Calculated properties

Li2HgTe2 (Fdd2, No. 43) / r2SCAN+rVV10 / magnetic moment per atom 0.00 μB/atom
Zr5O2 (C2/c, No. 15) / r2SCAN / magnetic moment per atom 0.00 μB/atom
LiSn2As2 (R-3m, No. 166) / r2SCAN / magnetic moment per atom 0.00 μB/atom
AgCuAl2Se4 (I-42m, No. 121) / HSE06 / magnetic moment per atom 0.00 μB/atom
In4Ga3Al3O12N2 (P-6m2, No. 187) / r2SCAN / magnetic moment per atom 0.00 μB/atom
Cs5CuNi2Al2O10 (P1, No. 1) / r2SCAN+U (remark: the magnetic order is undecided) / magnetic moment per atom 0.00 μB/atom
Ti5Ge2Si (I4/mcm, No. 140) / r2SCAN / magnetic moment per atom 0.00 μB/atom
Sr2SnO4 (strontium orthostannate) (P-62m, No. 189) / r2SCAN / magnetic moment per atom 0.00 μB/atom
Ac4SbS3 (C2/m, No. 12) / r2SCAN / magnetic moment per atom 0.00 μB/atom
SnGe3O8 (Cmmm) / HSE06 / magnetic moment per atom 0.00 μB/atom
Na16Tl4GeTe12 (I23) / HSE06 / magnetic moment per atom 0.00 μB/atom
Hf2NiAs2 (P63/mmc, No. 194) / r2SCAN / magnetic moment per atom 0.00 μB/atom